r2SCAN meta-GGA run on V2Mn (Cmcm, #63) finished: ε_2^inter(3 eV) = 27, ε_2^inter(5 eV) = 10